Relaxed structures from a DFT study of these cases:
- B on C's site with added H near the interface of SiO2 on the polar faces of 4H-SiC
- B on C's site near the interface of SiO2 on the polar faces of 4H-SiC

They can include metastable forms and reference structures, such as a clean host or a free molecule. Learned potentials proposed many of the starting structures, and made any amorphous part.

A periodic cell (BC90H9O63Si120, charge +1, net moment 1 μB), relaxed in r2SCAN:
283
Lattice="11.0972 0 0 -0.4268 11.089 0 -0.8096 0.6209 25.9901" pbc="T T T"
C 4.055 4.639 0.476
C 4.925 1.637 0.615
C 3.164 7.629 0.598
C 10.841 0.112 0.737
C 7.952 1.041 0.71
C 1.877 2.384 0.727
C 7.027 3.89 0.745
C 0.96 5.303 0.698
C 6.153 6.865 0.669
C 8.27 9.026 0.678
C 2.31 10.565 0.724
C 10 3.051 0.759
C 9.171 6.066 0.788
C 0.171 8.291 0.771
C 5.296 9.821 0.751
Si 2.745 5.856 1.122
Si 3.621 2.899 1.189
Si 7.027 10.321 1.238
Si 1.448 0.661 1.345
Si 6.588 2.177 1.314
Si 0.591 3.577 1.342
Si 5.735 5.131 1.254
Si 7.845 7.323 1.325
Si 4.874 8.09 1.289
Si 1.885 8.825 1.297
Si 4.025 11.046 1.327
Si 8.728 4.317 1.363
Si -0.24 6.588 1.397
Si 9.973 9.502 1.351
Si 9.624 1.364 1.468
C 3.618 2.898 3.12
C 2.74 5.846 3.105
C 1.457 0.67 3.23
C 6.588 2.157 3.204
C 0.603 3.605 3.228
C 8.727 4.358 3.242
C 5.728 5.109 3.163
C 7.865 7.321 3.216
C 4.875 8.079 3.177
C 1.893 8.816 3.19
C 9.992 9.523 3.241
C 7.029 10.312 3.164
C 4.027 11.039 3.211
C 9.592 1.388 3.309
C -0.241 6.573 3.256
Si 2.325 4.098 3.746
Si 6.171 0.435 3.825
Si 3.173 1.183 3.818
Si 5.305 3.386 3.813
Si 7.433 5.597 3.834
Si 4.466 6.351 3.751
Si 1.465 7.097 3.777
Si 6.585 8.578 3.814
Si 3.597 9.306 3.823
Si 0.199 1.891 3.896
Si 8.29 2.633 3.869
Si 10.434 4.843 3.863
Si 9.568 7.809 3.868
Si 0.61 10.032 3.857
Si 8.717 10.752 3.879
C 6.179 0.428 5.709
C 3.167 1.194 5.713
C 5.309 3.383 5.726
C 2.325 4.096 5.685
C 10.436 4.85 5.75
C 7.431 5.599 5.736
C 4.459 6.349 5.679
C 1.458 7.095 5.701
C 6.576 8.567 5.726
C 3.595 9.295 5.712
C 0.194 1.895 5.778
C 8.294 2.636 5.755
C 9.574 7.809 5.758
C 0.62 10.029 5.764
C 8.718 10.754 5.768
Si 2.721 5.836 5.968
Si 4.032 11.036 6.328
Si 1.484 0.672 6.393
Si 9.572 1.396 6.378
Si 6.585 2.138 6.37
Si 3.623 2.888 6.382
Si 0.619 3.622 6.369
Si 8.72 4.362 6.364
Si 5.727 5.1 6.355
Si -0.242 6.575 6.36
Si 7.853 7.332 6.358
Si 4.87 8.089 6.36
Si 1.912 8.812 6.385
Si 10.005 9.535 6.392
Si 7.002 10.286 6.384
H 3.328 6.018 7.528
C 0.655 3.632 8.25
C 8.741 4.374 8.245
C -0.214 6.582 8.238
C 7.856 7.341 8.24
C 1.476 0.679 8.288
C 9.58 1.4 8.255
C 6.611 2.166 8.259
C 3.613 2.92 8.29
C 5.721 5.119 8.25
C 4.874 8.054 8.273
C 1.883 8.77 8.286
C 10.009 9.54 8.282
C 7.012 10.294 8.286
B 4.021 11.059 8.261
C 2.794 5.862 8.483
Si 7.015 3.876 8.849
Si 9.162 6.12 8.835
Si 7.876 0.933 8.929
Si 1.924 2.401 8.939
Si 10.043 3.114 8.856
Si 1.029 5.343 8.919
Si 6.167 6.831 8.911
Si 0.186 8.294 8.916
Si 8.298 9.05 8.917
Si -0.667 11.27 8.919
Si 4.923 1.696 8.977
Si 4.075 4.581 9.013
Si 3.192 7.626 9.016
Si 5.334 9.752 8.978
Si 2.298 10.485 8.957
C 10.059 3.108 10.719
C 6.994 3.864 10.703
C 9.167 6.131 10.685
C 7.882 0.936 10.84
C 1.919 2.418 10.847
C 1.061 5.354 10.827
C 6.166 6.838 10.808
C 0.195 8.302 10.807
C 8.298 9.056 10.809
C 2.312 10.522 10.842
C -0.666 11.285 10.809
C 4.894 1.678 10.911
C 4.055 4.609 10.889
C 3.198 7.596 10.89
C 5.323 9.781 10.864
Si 8.741 4.366 11.127
Si 1.471 0.687 11.44
Si 5.788 5.101 11.438
Si -0.254 6.571 11.422
Si 7.886 7.31 11.415
Si 10.016 9.555 11.42
Si 9.592 1.439 11.474
Si 6.615 2.181 11.488
Si 0.612 3.629 11.477
Si 2.77 5.854 11.499
Si 4.911 8.07 11.524
Si 1.886 8.814 11.478
Si 7.031 10.296 11.473
Si 4.021 11.014 11.501
Si 3.609 2.904 11.555
C 8.746 4.35 12.851
C 1.479 0.689 13.294
C 5.827 5.091 13.312
C -0.281 6.544 13.32
C 7.906 7.283 13.309
C 1.873 8.805 13.342
C 10.019 9.571 13.286
C 6.631 2.189 13.418
C 0.572 3.638 13.427
C 2.786 5.869 13.397
C 7.027 10.292 13.356
C 4.022 10.989 13.422
C 9.592 1.465 13.451
C 3.587 2.928 13.505
C 4.926 8.064 13.451
Si 7.648 5.449 13.835
Si 8.365 2.892 13.915
Si 10.203 4.804 13.879
Si 1.419 7.08 13.94
Si 9.601 7.828 13.876
Si 0.615 10.059 13.925
Si 6.171 0.438 13.995
Si 3.167 1.153 13.999
Si 0.232 1.888 14.022
Si 5.356 3.421 14.006
Si 4.56 6.307 13.969
Si 6.671 8.539 14.001
Si 8.735 10.792 13.96
Si 2.249 4.203 14.081
Si 3.557 9.227 14.073
C 8.735 4.42 15.178
H 1.246 7.142 15.386
O 9.548 7.964 15.506
O 6.045 0.434 15.606
O 2.961 1.024 15.627
O 5.518 3.633 15.635
O 4.791 6.168 15.594
O 7 8.577 15.629
O 0.656 10.231 15.568
O 8.743 10.536 15.59
O 0.439 1.683 15.68
O 1.985 4.488 15.69
O 3.322 8.95 15.684
Si 8.498 9.025 16.166
Si 1.53 0.56 16.259
H 8.718 4.462 16.264
Si 5.183 4.918 16.567
H 10.411 1.786 17.124
Si 2.391 5.136 17.132
O 2.437 6.753 17.124
Si 3.077 8.248 17.146
Si 6.221 0.752 17.169
O 7.451 1.789 17.311
O 3.871 4.569 17.441
O 6.271 5.29 17.693
O 8.764 8.975 17.732
O 4.889 1.463 17.771
O 4.544 8.177 17.804
O 1.651 0.431 17.857
O 6.083 10.408 17.883
O 10.014 1.539 17.97
O 2.089 9.115 18.09
O 1.486 4.575 18.348
Si 8.6 2.163 18.389
O 8.715 3.785 18.517
O 8.948 6.49 18.703
Si 5.578 9.069 18.654
Si 8.391 7.994 18.96
Si 1.472 10.333 18.964
O 6.779 8.07 19.062
Si 4.558 2.219 19.172
O 2.993 2.6 19.296
Si 5.886 5.044 19.293
O 5.49 3.488 19.445
Si 8.706 5.085 19.488
Si 1.877 3.695 19.669
O 0.051 10.023 19.652
O 8.14 1.46 19.774
H 4.836 5.939 19.77
O 4.84 9.554 19.991
O 0.528 2.983 20.215
O 7.239 5.236 20.161
O 2.493 10.672 20.197
O 4.964 1.162 20.317
O 9.043 8.589 20.299
O 9.816 4.877 20.636
Si 4.048 10.763 20.687
Si 10.082 9.706 20.823
O 2.428 4.656 20.884
Si 8.657 1.178 21.273
Si -0.521 3.606 21.297
O 9.246 11.002 21.31
O 9.503 2.491 21.726
O 1.04 6.712 21.739
O -0.232 9.05 22.083
O 7.345 0.934 22.21
Si 1.637 5.262 22.167
O 4.514 10.656 22.238
O 0.399 4.232 22.502
Si 0.182 7.65 22.742
Si 5.618 11.525 23.06
O 9.95 6.809 23.183
O 2.52 5.537 23.499
O 5.219 1.58 23.816
O 1.127 7.916 24.04
O 8.815 4.465 24.077
O 4.093 3.708 24.196
O 3.93 8.182 24.244
O 6.674 8.252 24.249
O 2.613 1.589 24.336
O 9.761 2.038 24.299
O 5.082 5.991 24.287
O 2.382 10.118 24.306
O 8.704 10.376 24.311
O 6.155 10.664 24.309
O -0.009 11.241 24.307
Si 9.575 5.882 24.442
Si 3.675 5.186 24.575
Si 4.065 2.211 24.718
Si 2.434 8.563 24.733
Si 5.319 7.517 24.786
Si 7.312 9.673 24.812
Si 1.492 11.323 24.867
Si 9.624 11.629 24.859
Si 8.786 3.125 25.017
O 7.437 2.14 25.304
O -0.11 5.661 25.261
O 8.534 6.767 25.331
H 0.983 3.012 25.621
H 6.255 4.501 25.64
H 4.457 10.457 25.649
H -0.667 8.868 25.666

A periodic cell (BC90H9O63Si120, charge +2), relaxed in r2SCAN:
283
Lattice="11.0972 0 0 -0.4268 11.089 0 -0.8096 0.6209 25.9901" pbc="T T T"
C 4.065 4.624 0.473
C 4.93 1.628 0.612
C 3.171 7.612 0.597
C 10.847 0.098 0.729
C 7.961 1.028 0.704
C 1.886 2.375 0.723
C 7.033 3.877 0.747
C 0.968 5.287 0.691
C 6.162 6.847 0.663
C 8.274 9.01 0.668
C 5.302 9.803 0.745
C 2.315 10.547 0.721
C 10.011 3.037 0.76
C 9.18 6.05 0.781
C 0.179 8.275 0.77
Si 2.756 5.837 1.121
Si 3.627 2.891 1.193
Si 7.033 10.307 1.226
Si 1.455 0.654 1.325
Si 6.593 2.165 1.309
Si 0.602 3.566 1.349
Si 5.739 5.118 1.258
Si 7.851 7.308 1.317
Si 4.883 8.068 1.28
Si 1.893 8.806 1.291
Si 9.973 9.487 1.331
Si 4.034 11.036 1.308
Si 8.736 4.301 1.359
Si -0.233 6.571 1.392
Si 9.632 1.352 1.464
C 3.621 2.89 3.131
C 2.756 5.821 3.088
C 1.464 0.666 3.214
C 6.596 2.144 3.202
C 0.619 3.597 3.24
C 8.734 4.344 3.24
C 5.73 5.099 3.17
C 7.874 7.305 3.21
C 4.888 8.051 3.17
C 1.897 8.79 3.209
C 9.987 9.507 3.222
C 7.034 10.297 3.157
C 4.037 11.032 3.194
C 9.601 1.376 3.308
C -0.233 6.553 3.252
Si 6.179 0.424 3.816
Si 3.18 1.175 3.805
Si 5.311 3.375 3.814
Si 2.342 4.109 3.794
Si 7.437 5.581 3.83
Si 4.451 6.326 3.789
Si 1.487 7.022 3.77
Si 6.593 8.561 3.804
Si 3.634 9.297 3.767
Si 0.589 10.04 3.797
Si 0.208 1.887 3.895
Si 8.297 2.622 3.865
Si 10.441 4.825 3.864
Si 9.576 7.791 3.856
Si 8.717 10.742 3.869
C 6.181 0.412 5.705
C 3.173 1.175 5.707
C 5.316 3.37 5.727
C 2.347 4.117 5.721
C 7.444 5.585 5.732
C 4.455 6.331 5.709
C 1.48 7.023 5.694
C 9.582 7.795 5.75
C 6.583 8.556 5.72
C 3.62 9.281 5.666
C 0.597 10.035 5.721
C 0.207 1.881 5.782
C 8.301 2.621 5.754
C 10.446 4.834 5.752
C 8.721 10.743 5.762
Si 1.881 8.771 5.924
Si 5.735 5.098 6.348
Si 7.86 7.316 6.348
Si 4.884 8.048 6.349
Si 4.04 11.021 6.321
Si 1.499 0.662 6.394
Si 9.581 1.384 6.375
Si 6.59 2.127 6.365
Si 3.621 2.879 6.374
Si 0.646 3.615 6.373
Si 8.73 4.349 6.361
Si 2.777 5.827 6.374
Si -0.233 6.559 6.356
Si 9.994 9.516 6.381
Si 7.006 10.272 6.376
H 2.379 9.045 7.523
C 8.744 4.363 8.244
C 5.73 5.113 8.242
C -0.211 6.573 8.236
C 7.861 7.334 8.233
C 1.474 0.663 8.295
C 9.583 1.391 8.255
C 6.612 2.155 8.258
C 3.613 2.893 8.282
C 0.652 3.622 8.258
C 2.76 5.84 8.282
C 4.872 8.059 8.264
C 10.011 9.534 8.272
C 7.012 10.287 8.282
B 3.994 11.046 8.259
C 1.909 8.775 8.485
Si 7.018 3.868 8.849
Si 9.169 6.106 8.833
Si 7.884 0.924 8.932
Si 1.923 2.393 8.943
Si 10.049 3.103 8.862
Si 4.044 4.605 8.934
Si 1.058 5.336 8.924
Si 6.179 6.821 8.903
Si 0.162 8.276 8.916
Si 8.302 9.038 8.916
Si -0.666 11.261 8.926
Si 4.935 1.682 8.986
Si 3.22 7.519 9.003
Si 5.348 9.742 8.98
Si 2.313 10.527 9.056
C 10.055 3.098 10.723
C 6.991 3.856 10.7
C 9.165 6.126 10.683
C 7.882 0.929 10.841
C 1.914 2.41 10.849
C 4.04 4.612 10.84
C 1.054 5.345 10.835
C 6.168 6.834 10.797
C 0.195 8.295 10.804
C 8.299 9.05 10.805
C -0.666 11.278 10.815
C 4.897 1.671 10.912
C 3.203 7.557 10.882
C 5.318 9.775 10.86
C 2.315 10.532 10.903
Si 8.736 4.361 11.129
Si 5.772 5.095 11.421
Si -0.258 6.562 11.429
Si 7.884 7.304 11.417
Si 10.016 9.551 11.429
Si 1.461 0.693 11.47
Si 9.588 1.436 11.486
Si 6.614 2.179 11.496
Si 3.602 2.909 11.543
Si 0.605 3.625 11.487
Si 2.762 5.835 11.506
Si 4.904 8.056 11.524
Si 1.89 8.797 11.483
Si 7.029 10.293 11.48
Si 4.023 11.018 11.535
C 8.744 4.342 12.851
C 1.473 0.686 13.312
C 5.819 5.083 13.295
C -0.284 6.537 13.324
C 7.903 7.275 13.306
C 1.873 8.791 13.344
C 10.019 9.562 13.291
C 6.63 2.183 13.419
C 0.567 3.63 13.434
C 2.784 5.855 13.4
C 4.924 8.056 13.446
C 7.025 10.284 13.356
C 4.026 10.983 13.439
C 9.588 1.458 13.457
C 3.585 2.925 13.495
Si 7.64 5.442 13.832
Si 8.36 2.888 13.924
Si 10.196 4.799 13.887
Si 1.416 7.068 13.949
Si 9.597 7.82 13.884
Si 0.615 10.052 13.936
Si 6.174 0.434 14.011
Si 3.164 1.153 14.011
Si 0.225 1.884 14.043
Si 5.352 3.418 14.006
Si 4.556 6.298 13.97
Si 6.668 8.531 14.005
Si 8.733 10.784 13.969
Si 2.244 4.196 14.091
Si 3.555 9.217 14.085
C 8.723 4.417 15.181
H 1.242 7.128 15.393
O 9.541 7.955 15.509
O 6.056 0.428 15.616
O 2.958 1.03 15.635
O 5.52 3.632 15.628
O 4.802 6.162 15.589
O 6.996 8.569 15.628
O 0.662 10.226 15.575
O 8.739 10.525 15.594
O 0.436 1.678 15.694
O 1.98 4.479 15.695
O 3.321 8.939 15.688
Si 8.493 9.016 16.177
Si 1.53 0.556 16.274
H 8.702 4.46 16.266
Si 5.187 4.914 16.571
Si 2.39 5.128 17.141
O 2.439 6.745 17.12
Si 6.231 0.743 17.184
H 10.428 1.798 17.157
Si 3.079 8.24 17.158
O 7.46 1.781 17.314
O 3.872 4.561 17.435
O 6.276 5.283 17.694
O 8.761 8.966 17.738
O 4.895 1.452 17.777
O 4.548 8.169 17.804
O 6.091 10.395 17.887
O 1.228 11.513 17.866
O 10.017 1.525 17.988
O 2.09 9.109 18.093
Si 8.604 2.157 18.399
O 1.488 4.567 18.354
O 8.723 3.78 18.514
O 8.954 6.484 18.705
Si 5.581 9.058 18.661
Si 8.392 7.983 18.969
Si 1.473 10.324 18.975
O 6.78 8.057 19.068
Si 4.562 2.211 19.178
O 2.998 2.593 19.294
Si 5.893 5.036 19.297
O 5.495 3.48 19.442
Si 8.713 5.078 19.49
Si 1.882 3.685 19.675
O 0.049 10.012 19.654
O 8.135 1.457 19.781
H 4.841 5.93 19.77
O 4.839 9.547 19.994
O 0.534 2.972 20.222
O 7.247 5.226 20.163
O 2.492 10.663 20.206
O 4.965 1.154 20.325
O 9.041 8.582 20.307
O 9.825 4.869 20.636
Si 4.049 10.754 20.692
Si 10.082 9.7 20.827
O 2.435 4.646 20.889
Si 8.66 1.173 21.277
Si -0.516 3.598 21.3
O 9.248 10.997 21.315
O 9.505 2.486 21.73
O 1.047 6.706 21.738
O -0.23 9.045 22.087
O 7.35 0.926 22.218
Si 1.641 5.255 22.168
O 4.515 10.646 22.242
O 0.403 4.227 22.506
Si 0.186 7.642 22.737
Si 5.623 11.513 23.06
O 9.955 6.798 23.18
O 2.522 5.535 23.503
O 5.229 1.566 23.826
O 1.126 7.906 24.043
O 8.819 4.453 24.079
O 4.088 3.693 24.185
O 3.936 8.161 24.244
O 6.684 8.232 24.243
O 2.615 1.573 24.338
O 9.77 2.025 24.296
O 5.092 5.97 24.285
O 2.394 10.102 24.305
O 8.711 10.358 24.305
O 6.158 10.646 24.308
O -0.003 11.22 24.303
Si 9.584 5.868 24.434
Si 3.68 5.173 24.568
Si 4.068 2.2 24.712
Si 2.44 8.544 24.726
Si 5.328 7.496 24.777
Si 7.317 9.655 24.799
Si 9.63 11.613 24.846
Si 1.499 11.303 24.858
Si 8.797 3.112 25.013
O 7.448 2.126 25.304
O -0.104 5.645 25.261
O 8.549 6.757 25.331
H 0.995 3.016 25.617
H 6.258 4.492 25.641
H 4.466 10.434 25.642
H -0.649 8.847 25.664

A periodic cell (BC90H9O63Si120, charge -1, net moment 1 μB), relaxed in r2SCAN:
283
Lattice="11.0972 0 0 -0.4268 11.089 0 -0.8096 0.6209 25.9901" pbc="T T T"
C 4.059 4.622 0.493
C 4.926 1.621 0.63
C 3.167 7.608 0.613
C 10.842 0.094 0.743
C 7.956 1.025 0.719
C 1.881 2.368 0.742
C 0.969 5.286 0.719
C 6.159 6.844 0.68
C 8.274 9.007 0.682
C 2.311 10.544 0.737
C 10.011 3.036 0.773
C 7.031 3.875 0.761
C 9.179 6.048 0.806
C 0.174 8.269 0.781
C 5.3 9.799 0.76
Si 3.621 2.885 1.224
Si 2.751 5.837 1.166
Si 6.592 2.161 1.334
Si 5.737 5.113 1.286
Si 7.851 7.304 1.343
Si 4.879 8.067 1.315
Si 1.885 8.8 1.323
Si 7.031 10.303 1.254
Si 4.029 11.025 1.345
Si 1.45 0.646 1.36
Si 0.603 3.563 1.378
Si 8.733 4.3 1.386
Si -0.23 6.568 1.428
Si 9.978 9.482 1.365
Si 9.627 1.349 1.485
C 3.616 2.885 3.144
C 2.747 5.826 3.117
C 1.455 0.653 3.232
C 6.59 2.136 3.215
C 5.726 5.093 3.182
C 7.872 7.302 3.223
C 4.882 8.048 3.189
C 1.892 8.785 3.203
C 9.995 9.505 3.244
C 7.036 10.293 3.165
C 4.028 11.015 3.219
C 9.595 1.373 3.318
C 0.616 3.594 3.253
C 8.731 4.338 3.257
C -0.228 6.554 3.278
Si 6.176 0.41 3.837
Si 3.169 1.165 3.832
Si 5.305 3.367 3.838
Si 2.339 4.107 3.825
Si 4.447 6.321 3.817
Si 1.492 7.054 3.844
Si 6.588 8.556 3.826
Si 3.598 9.27 3.827
Si 0.203 1.88 3.914
Si 8.288 2.614 3.893
Si 10.441 4.827 3.89
Si 7.433 5.577 3.852
Si 9.578 7.789 3.883
Si 0.615 10.012 3.867
Si 8.722 10.736 3.89
C 6.178 0.385 5.708
C 3.159 1.15 5.71
C 5.31 3.365 5.736
C 2.346 4.101 5.737
C 7.438 5.581 5.743
C 4.454 6.319 5.719
C 1.485 7.051 5.737
C 6.588 8.549 5.726
C 3.592 9.233 5.695
C 0.191 1.885 5.787
C 8.279 2.612 5.772
C 10.437 4.833 5.767
C 9.581 7.795 5.764
C 0.619 10.015 5.761
C 8.724 10.741 5.77
Si 4.017 10.961 6.277
Si 1.478 0.656 6.399
Si 9.569 1.386 6.389
Si 6.549 2.108 6.398
Si 3.63 2.85 6.405
Si 0.64 3.614 6.383
Si 8.72 4.343 6.376
Si 5.726 5.09 6.364
Si 2.761 5.827 6.381
Si -0.221 6.564 6.371
Si 7.861 7.315 6.364
Si 4.884 8.045 6.364
Si 1.901 8.781 6.382
Si 10.011 9.522 6.398
Si 7.011 10.264 6.392
H 4.715 1.01 7.503
C -0.215 6.582 8.249
C 7.868 7.334 8.242
C 1.445 0.688 8.293
C 9.568 1.397 8.263
C 6.603 2.154 8.292
C 3.603 2.925 8.317
C 0.641 3.634 8.264
C 8.737 4.367 8.255
C 5.729 5.11 8.252
C 2.757 5.863 8.282
C 4.899 8.051 8.257
C 1.894 8.796 8.27
C 10.02 9.537 8.283
C 7.05 10.277 8.287
B 4.042 11.055 8.266
Si 7.007 3.869 8.85
Si 9.166 6.119 8.832
Si 7.869 0.925 8.928
Si 1.91 2.41 8.936
Si 10.038 3.111 8.855
Si 4.024 4.634 8.926
Si 1.055 5.354 8.911
Si 6.166 6.832 8.887
Si 3.193 7.595 8.912
Si 0.202 8.303 8.897
Si 8.311 9.05 8.904
Si 5.334 9.785 8.92
Si 2.307 10.539 8.913
Si -0.674 11.277 8.909
Si 4.902 1.737 9.04
C 10.051 3.108 10.723
C 6.99 3.87 10.709
C 9.165 6.132 10.686
C 7.876 0.936 10.848
C 4.038 4.635 10.844
C 1.054 5.357 10.829
C 6.169 6.845 10.794
C 3.195 7.591 10.829
C 0.196 8.309 10.797
C 8.301 9.057 10.807
C 5.323 9.797 10.848
C 2.315 10.544 10.825
C -0.67 11.288 10.81
C 1.91 2.424 10.852
C 4.888 1.699 10.95
Si 8.736 4.37 11.121
Si 1.471 0.689 11.427
Si 5.773 5.112 11.406
Si -0.254 6.577 11.404
Si 7.884 7.314 11.397
Si 1.898 8.821 11.428
Si 10.017 9.556 11.405
Si 9.587 1.438 11.464
Si 6.617 2.189 11.489
Si 3.598 2.932 11.535
Si 0.606 3.636 11.466
Si 2.765 5.868 11.464
Si 4.906 8.08 11.471
Si 7.024 10.291 11.457
Si 4.022 11.015 11.48
C 8.742 4.353 12.848
C 1.475 0.695 13.292
C 5.817 5.097 13.295
C -0.283 6.551 13.313
C 7.902 7.287 13.301
C 1.878 8.812 13.31
C 10.019 9.574 13.283
C 6.63 2.194 13.425
C 0.566 3.644 13.43
C 2.782 5.878 13.379
C 4.92 8.069 13.425
C 7.027 10.294 13.353
C 4.02 10.996 13.418
C 9.588 1.469 13.454
C 3.579 2.944 13.501
Si 7.64 5.455 13.819
Si 8.363 2.896 13.912
Si 10.199 4.813 13.871
Si 4.552 6.316 13.941
Si 1.421 7.091 13.913
Si 9.598 7.831 13.863
Si 0.619 10.061 13.903
Si 8.733 10.793 13.95
Si 6.17 0.439 13.981
Si 3.165 1.162 13.982
Si 0.227 1.892 14.013
Si 5.35 3.429 13.989
Si 6.663 8.541 13.98
Si 3.558 9.233 14.043
Si 2.245 4.215 14.063
C 8.728 4.431 15.174
H 1.257 7.163 15.361
O 9.541 7.961 15.499
O 6.049 0.431 15.602
O 2.96 1.039 15.619
O 5.511 3.641 15.627
O 4.779 6.18 15.579
O 6.989 8.576 15.62
O 0.669 10.225 15.556
O 8.739 10.535 15.588
O 0.429 1.678 15.682
O 1.986 4.5 15.685
O 3.326 8.958 15.668
Si 8.488 9.023 16.146
Si 1.531 0.56 16.238
H 8.711 4.478 16.259
Si 5.179 4.932 16.543
H 10.394 1.752 17.096
Si 2.393 5.149 17.117
O 2.434 6.764 17.125
Si 3.078 8.258 17.121
Si 6.215 0.755 17.156
O 7.439 1.796 17.323
O 3.874 4.587 17.439
O 6.267 5.301 17.678
O 8.752 8.971 17.718
O 1.646 0.43 17.844
O 4.879 1.462 17.762
O 4.541 8.186 17.796
O 6.079 10.419 17.889
O 10.009 1.541 17.96
O 2.096 9.12 18.083
O 1.492 4.593 18.345
Si 8.598 2.161 18.388
O 8.713 3.782 18.531
Si 5.573 9.076 18.646
O 8.942 6.49 18.709
Si 8.384 7.997 18.948
Si 1.474 10.338 18.95
O 6.773 8.076 19.063
Si 4.551 2.223 19.158
O 2.988 2.607 19.29
Si 5.876 5.05 19.27
O 5.484 3.492 19.429
Si 8.695 5.086 19.494
Si 1.877 3.709 19.662
O 0.059 10.021 19.654
O 8.149 1.454 19.777
H 4.827 5.942 19.753
O 4.837 9.559 19.988
O 0.521 3.001 20.202
O 7.223 5.24 20.153
O 2.494 10.683 20.185
O 4.962 1.171 20.306
O 9.041 8.594 20.286
O 9.799 4.879 20.649
Si 4.049 10.772 20.682
Si 10.087 9.698 20.823
O 2.431 4.654 20.887
Si 8.661 1.171 21.278
Si -0.523 3.609 21.298
O 9.251 10.995 21.311
O 9.51 2.484 21.723
O 1.04 6.7 21.747
O -0.236 9.029 22.078
O 7.344 0.932 22.208
Si 1.645 5.254 22.18
O 4.514 10.668 22.23
O 0.405 4.222 22.5
Si 0.184 7.636 22.757
Si 5.62 11.523 23.072
O 9.955 6.792 23.197
O 2.526 5.523 23.508
O 5.222 1.574 23.829
O 1.135 7.907 24.042
O 8.837 4.446 24.084
O 4.078 3.69 24.201
O 2.619 1.562 24.345
O 9.766 2.019 24.303
O 5.078 5.973 24.293
O 3.932 8.163 24.254
O 6.671 8.236 24.254
O 2.382 10.098 24.316
O 8.704 10.362 24.311
O 6.161 10.643 24.299
O -0.006 11.223 24.313
Si 9.584 5.866 24.466
Si 3.673 5.169 24.604
Si 4.064 2.197 24.743
Si 5.321 7.496 24.807
Si 2.44 8.545 24.759
Si 7.314 9.654 24.824
Si 1.494 11.301 24.889
Si 9.628 11.611 24.874
Si 8.8 3.109 25.038
O 7.447 2.128 25.309
O -0.098 5.66 25.275
O 8.532 6.742 25.343
H 0.988 3.007 25.637
H 6.26 4.489 25.657
H -0.664 8.839 25.677
H 4.457 10.431 25.659
